Simulation summary

According to DFT (r2SCAN), single-layer TiOCl₂ with the NbOI₂-type structure (fixed-lattice uniform reversal) (remark: not checked against measurements) has a switching barrier of 132.34 meV per 8-atom cell.